r2SCAN+D3 run on matlockite-type bismuth(III) oxybromide finished: highest vibrational frequency at Γ including longitudinal-transverse optical splitting = 527 cm^-1
DFT-r2SCAN run on β-carborundum finished: highest vibrational frequency at Γ including longitudinal-transverse optical splitting = 976 cm^-1, zone-centre longitudinal optic mode frequency = 976 cm^-1 [observed: zone-centre LO phonon = 970 cm⁻¹ (β)]
DFT-PBEsol run on tetragonal bismuth(III) oxyiodide in P4/nmm, tetragonal finished: highest vibrational frequency at Γ including longitudinal-transverse optical splitting = 480 cm^-1
PBE0 run on double perovskite cesium sodium iron chloride in Fm-3m, cubic finished: highest vibrational frequency at Γ including longitudinal-transverse optical splitting = 293 cm^-1
DFT-HSE06 run on zinc blende indium monoantimonide finished: highest vibrational frequency at Γ including longitudinal-transverse optical splitting = 189 cm^-1, zone-centre longitudinal optic mode frequency = 189 cm^-1 [observed: zone-centre LO phonon = 24.2 meV (zincblende, 300 K)]
OFR2 run on monoclinic silver gold telluride AgAuTe₄ in P2/c, monoclinic (remark: the same as without the splitting, since it is a metal in OFR2) finished: highest vibrational frequency at Γ including longitudinal-transverse optical splitting = 171 cm^-1
PBEsol, harmonic, on the crystal relaxed again in that run on zircon-type terbium(III) phosphate finished: highest vibrational frequency at Γ including longitudinal-transverse optical splitting = 1158 cm^-1
DFT-HSE06 run on orthorhombic bismuth sulphide finished: highest vibrational frequency at Γ including longitudinal-transverse optical splitting = 315 cm^-1
r2SCAN+U run on rutile manganous fluoride in P4₂/mnm, tetragonal (remark: with HSE06's ε∞) finished: highest vibrational frequency at Γ including longitudinal-transverse optical splitting = 495 cm^-1
revPBE+D3 run on monoclinic potassium lead chloride in P2₁/c, monoclinic (remark: it relaxed far from the starting structure) finished: highest vibrational frequency at Γ including longitudinal-transverse optical splitting = 225 cm^-1
r2SCAN0 run on zircon-type ScPO4 in I41/amd finished: highest vibrational frequency at Γ including longitudinal-transverse optical splitting = 1252 cm^-1
r2SCAN0 run on wurtzite gallium mononitride in P6₃mc, hexagonal finished: highest vibrational frequency at Γ including longitudinal-transverse optical splitting = 778 cm^-1 [observed: zone-centre LO phonon = 92.5 meV (wurtzite, E1 (LO perpendicular))]